First-principles data

crystal	space group	theory	result
NaNi4As3	P4/mmm	r2SCAN meta-GGA	current spin polarization (I_maj − I_min)/(I_maj + I_min) 0.00 %; lowest intraband plasma frequency over all polarization directions 3.28 eV; largest plasma energy ħω_p along any direction 5.22 eV; resistivity–mean free path product 10.5 10⁻¹⁶ Ω m²; best-axis ρλ product 8.5 10⁻¹⁶ Ω m²; resistivity scaling figure of merit ρ0 × λ (worst axis) 20.1 10⁻¹⁶ Ω m²
Mg2Ni3Si	R-3m	r2SCAN meta-GGA	current spin polarization (I_maj − I_min)/(I_maj + I_min) 0.00 %; lowest intraband plasma frequency over all polarization directions 2.69 eV; largest plasma energy ħω_p along any direction 5.21 eV; resistivity–mean free path product 16.4 10⁻¹⁶ Ω m²; best-axis ρλ product 9.1 10⁻¹⁶ Ω m²; resistivity scaling figure of merit ρ0 × λ (worst axis) 27.5 10⁻¹⁶ Ω m²
Ba2In2Sb3	C2/m	r2SCAN meta-GGA	current spin polarization (I_maj − I_min)/(I_maj + I_min) 0.00 %; lowest intraband plasma frequency over all polarization directions 0.67 eV; largest plasma energy ħω_p along any direction 1.95 eV; resistivity–mean free path product 101.6 10⁻¹⁶ Ω m²; best-axis ρλ product 60.6 10⁻¹⁶ Ω m²; resistivity scaling figure of merit ρ0 × λ (worst axis) 379.2 10⁻¹⁶ Ω m²
Rh2TiSi	I4/mmm	r2SCAN meta-GGA	current spin polarization (I_maj − I_min)/(I_maj + I_min) 0.00 %; lowest intraband plasma frequency over all polarization directions 1.95 eV; largest plasma energy ħω_p along any direction 4.60 eV; resistivity–mean free path product 26.5 10⁻¹⁶ Ω m²; best-axis ρλ product 13.4 10⁻¹⁶ Ω m²; resistivity scaling figure of merit ρ0 × λ (worst axis) 51.7 10⁻¹⁶ Ω m²
ScPd	Pm-3m	r2SCAN meta-GGA	current spin polarization (I_maj − I_min)/(I_maj + I_min) 0.00 %; lowest intraband plasma frequency over all polarization directions 6.82 eV; largest plasma energy ħω_p along any direction 6.82 eV; resistivity–mean free path product 7.8 10⁻¹⁶ Ω m²; best-axis ρλ product 7.8 10⁻¹⁶ Ω m²; resistivity scaling figure of merit ρ0 × λ (worst axis) 7.8 10⁻¹⁶ Ω m²
Ba4O3	Pm-3m	r2SCAN meta-GGA	current spin polarization (I_maj − I_min)/(I_maj + I_min) 0.00 %; lowest intraband plasma frequency over all polarization directions 2.84 eV; largest plasma energy ħω_p along any direction 2.84 eV; resistivity–mean free path product 30.6 10⁻¹⁶ Ω m²; best-axis ρλ product 30.6 10⁻¹⁶ Ω m²; resistivity scaling figure of merit ρ0 × λ (worst axis) 30.6 10⁻¹⁶ Ω m²
Ca2Rh3Au	R-3m	r2SCAN meta-GGA	current spin polarization (I_maj − I_min)/(I_maj + I_min) 0.00 %; lowest intraband plasma frequency over all polarization directions 1.82 eV; largest plasma energy ħω_p along any direction 3.84 eV; resistivity–mean free path product 19.0 10⁻¹⁶ Ω m²; best-axis ρλ product 14.5 10⁻¹⁶ Ω m²; resistivity scaling figure of merit ρ0 × λ (worst axis) 48.0 10⁻¹⁶ Ω m²
PdPtTe	P4/nmm	r2SCAN+rVV10	current spin polarization (I_maj − I_min)/(I_maj + I_min) 0.00 %; root-mean-square Fermi speed ⟨v_F²⟩^(1/2) 4.61 10⁵ m/s; lowest intraband plasma frequency over all polarization directions 4.44 eV; resistivity–mean free path product 12.0 10⁻¹⁶ Ω m²; best-axis ρλ product 11.8 10⁻¹⁶ Ω m²; resistivity scaling figure of merit ρ0 × λ (worst axis) 12.6 10⁻¹⁶ Ω m²
D03 TaW3	-	r2SCAN meta-GGA	current spin polarization (I_maj − I_min)/(I_maj + I_min) 0.00 %; lowest intraband plasma frequency over all polarization directions 6.94 eV; largest plasma energy ħω_p along any direction 6.94 eV; resistivity–mean free path product 9.8 10⁻¹⁶ Ω m²; best-axis ρλ product 9.8 10⁻¹⁶ Ω m²; resistivity scaling figure of merit ρ0 × λ (worst axis) 9.8 10⁻¹⁶ Ω m²
W5Ge3	I4/mcm	r2SCAN meta-GGA	current spin polarization (I_maj − I_min)/(I_maj + I_min) 0.00 %; lowest intraband plasma frequency over all polarization directions 3.19 eV; largest plasma energy ħω_p along any direction 3.32 eV; resistivity–mean free path product 17.2 10⁻¹⁶ Ω m²; best-axis ρλ product 16.9 10⁻¹⁶ Ω m²; resistivity scaling figure of merit ρ0 × λ (worst axis) 17.7 10⁻¹⁶ Ω m²
Rb5Sb2As2	C2/m	r2SCAN meta-GGA	current spin polarization (I_maj − I_min)/(I_maj + I_min) 0.00 %; lowest intraband plasma frequency over all polarization directions 0.28 eV; largest plasma energy ħω_p along any direction 1.71 eV; resistivity–mean free path product 115.3 10⁻¹⁶ Ω m²; best-axis ρλ product 44.4 10⁻¹⁶ Ω m²; root-mean-square Fermi speed ⟨v_F²⟩^(1/2) 2.57 10⁵ m/s
A15 Nb3Sn	Pm-3n	r2SCAN meta-GGA	current spin polarization (I_maj − I_min)/(I_maj + I_min) -27 %; lowest intraband plasma frequency over all polarization directions 3.62 eV; largest plasma energy ħω_p along any direction 3.62 eV; resistivity–mean free path product 10.8 10⁻¹⁶ Ω m²; best-axis ρλ product 10.8 10⁻¹⁶ Ω m²; resistivity scaling figure of merit ρ0 × λ (worst axis) 10.8 10⁻¹⁶ Ω m²
W6Ni7	R-3m	r2SCAN meta-GGA	current spin polarization (I_maj − I_min)/(I_maj + I_min) 14 %; lowest intraband plasma frequency over all polarization directions 2.47 eV; largest plasma energy ħω_p along any direction 2.89 eV; resistivity–mean free path product 15.1 10⁻¹⁶ Ω m²; best-axis ρλ product 13.0 10⁻¹⁶ Ω m²; resistivity scaling figure of merit ρ0 × λ (worst axis) 16.4 10⁻¹⁶ Ω m²
Ti4N	C2/m	r2SCAN meta-GGA	current spin polarization (I_maj − I_min)/(I_maj + I_min) 0.00 %; lowest intraband plasma frequency over all polarization directions 2.07 eV; largest plasma energy ħω_p along any direction 3.04 eV; resistivity–mean free path product 21.7 10⁻¹⁶ Ω m²; best-axis ρλ product 15.3 10⁻¹⁶ Ω m²; resistivity scaling figure of merit ρ0 × λ (worst axis) 31.7 10⁻¹⁶ Ω m²
Bi2Ge3S6	R3m	r2SCAN+rVV10	current spin polarization (I_maj − I_min)/(I_maj + I_min) 0.00 %; root-mean-square Fermi speed ⟨v_F²⟩^(1/2) 3.13 10⁵ m/s; lowest intraband plasma frequency over all polarization directions 0.57 eV; resistivity–mean free path product 85.9 10⁻¹⁶ Ω m²; best-axis ρλ product 61.1 10⁻¹⁶ Ω m²; resistivity scaling figure of merit ρ0 × λ (worst axis) 449.7 10⁻¹⁶ Ω m²
CaAu4Si2	Cmmm	r2SCAN meta-GGA	current spin polarization (I_maj − I_min)/(I_maj + I_min) 0.00 %; lowest intraband plasma frequency over all polarization directions 5.67 eV; largest plasma energy ħω_p along any direction 6.35 eV; resistivity–mean free path product 12.1 10⁻¹⁶ Ω m²; best-axis ρλ product 11.6 10⁻¹⁶ Ω m²; resistivity scaling figure of merit ρ0 × λ (worst axis) 12.4 10⁻¹⁶ Ω m²
Pd4Ge	P-1	r2SCAN meta-GGA	current spin polarization (I_maj − I_min)/(I_maj + I_min) 0.00 %; lowest intraband plasma frequency over all polarization directions 4.76 eV; largest plasma energy ħω_p along any direction 5.25 eV; resistivity–mean free path product 11.3 10⁻¹⁶ Ω m²; best-axis ρλ product 10.8 10⁻¹⁶ Ω m²; resistivity scaling figure of merit ρ0 × λ (worst axis) 12.0 10⁻¹⁶ Ω m²
GaTa4Te4Se4	F-43m	r2SCAN meta-GGA	current spin polarization (I_maj − I_min)/(I_maj + I_min) 36 %; lowest intraband plasma frequency over all polarization directions 0.55 eV; largest plasma energy ħω_p along any direction 0.55 eV; resistivity–mean free path product 133.9 10⁻¹⁶ Ω m²; best-axis ρλ product 133.9 10⁻¹⁶ Ω m²; resistivity scaling figure of merit ρ0 × λ (worst axis) 133.9 10⁻¹⁶ Ω m²
LiHf3N4	I4/mmm	r2SCAN meta-GGA	current spin polarization (I_maj − I_min)/(I_maj + I_min) 0.00 %; lowest intraband plasma frequency over all polarization directions 4.13 eV; largest plasma energy ħω_p along any direction 5.39 eV; resistivity–mean free path product 18.0 10⁻¹⁶ Ω m²; best-axis ρλ product 16.2 10⁻¹⁶ Ω m²; resistivity scaling figure of merit ρ0 × λ (worst axis) 23.4 10⁻¹⁶ Ω m²
WMo3	Fm-3m	r2SCAN meta-GGA	current spin polarization (I_maj − I_min)/(I_maj + I_min) 0.00 %; lowest intraband plasma frequency over all polarization directions 7.37 eV; largest plasma energy ħω_p along any direction 7.37 eV; resistivity–mean free path product 7.8 10⁻¹⁶ Ω m²; best-axis ρλ product 7.8 10⁻¹⁶ Ω m²; resistivity scaling figure of merit ρ0 × λ (worst axis) 7.8 10⁻¹⁶ Ω m²
LiSb4Te7	P-3m1	r2SCAN meta-GGA	current spin polarization (I_maj − I_min)/(I_maj + I_min) 0.00 %; lowest intraband plasma frequency over all polarization directions 1.38 eV; largest plasma energy ħω_p along any direction 2.01 eV; resistivity–mean free path product 56.5 10⁻¹⁶ Ω m²; best-axis ρλ product 48.0 10⁻¹⁶ Ω m²; resistivity scaling figure of merit ρ0 × λ (worst axis) 87.4 10⁻¹⁶ Ω m²
Ta5B6	Cmmm	r2SCAN meta-GGA	current spin polarization (I_maj − I_min)/(I_maj + I_min) 0.00 %; lowest intraband plasma frequency over all polarization directions 4.98 eV; largest plasma energy ħω_p along any direction 5.51 eV; resistivity–mean free path product 13.0 10⁻¹⁶ Ω m²; best-axis ρλ product 11.9 10⁻¹⁶ Ω m²; resistivity scaling figure of merit ρ0 × λ (worst axis) 14.4 10⁻¹⁶ Ω m²
Ti4CN	P21/c	r2SCAN meta-GGA	current spin polarization (I_maj − I_min)/(I_maj + I_min) 0.00 %; lowest intraband plasma frequency over all polarization directions 3.26 eV; largest plasma energy ħω_p along any direction 3.52 eV; resistivity–mean free path product 14.4 10⁻¹⁶ Ω m²; best-axis ρλ product 12.5 10⁻¹⁶ Ω m²; resistivity scaling figure of merit ρ0 × λ (worst axis) 16.7 10⁻¹⁶ Ω m²
HgSn2As2	R-3m	r2SCAN+rVV10	current spin polarization (I_maj − I_min)/(I_maj + I_min) 0.00 %; root-mean-square Fermi speed ⟨v_F²⟩^(1/2) 9.87 10⁵ m/s; lowest intraband plasma frequency over all polarization directions 4.32 eV; resistivity–mean free path product 17.9 10⁻¹⁶ Ω m²; best-axis ρλ product 15.7 10⁻¹⁶ Ω m²; resistivity scaling figure of merit ρ0 × λ (worst axis) 24.7 10⁻¹⁶ Ω m²